Computed values

Q: What does GGA-PBEsol give for Nb1 O4 V1 in Cmmm (-3% uniaxial strain along [100], other dimensions held)?
A: The average nearest-neighbor distance is 1.946 angstrom, the minimum first-shell distance around Nb is 1.948 angstrom and the distance from niobium to the furthest atom in its first coordination sphere is 2.006 angstrom.

Q: What does GGA-PBEsol give for Ba2 O6 Pb1 Zr1 in I4/m?
A: The electron band mass is 0.37 m₀.

Task: estimate the MACE-MPA-0 (machine-learned potential) result for Ge2 O6 Sn1 in C222 (remark: without LO-TO splitting).
Answer: ω_max(Γ) 906 cm⁻¹

Q: What does r²SCAN give for a sheet of PbZrBr6 (+1.5% biaxial strain in its plane)?
A: The CBM depth below vacuum is 4.2 eV.

Task: estimate the HSEsol result for In1 N3 Sc1 Y1 in P3m1 (+1.2% shear strain between [11-20] and [0001]).
Answer: theoretical lowest direct band-gap energy E_dir 3.140 eV

Task: estimate the GGA-PBEsol result for Nb1 Ti5 in Pmm2 (-3% biaxial strain in the (001) plane).
Answer: theoretical bandgap energy 0.0 eV

Task: estimate the PET-MAD-S 1.6+D3(BJ) (machine-learned potential) result for As1 Cd1 I1 Zn1 in P3m1.
Answer: enthalpy of formation -0.4 eV atom⁻¹

Task: estimate the PBE+D3(BJ) result for Mg2ZnCl6 in C2/m (+2% biaxial strain in the (001) plane, other dimensions held).
Answer: static dielectric constant κ 7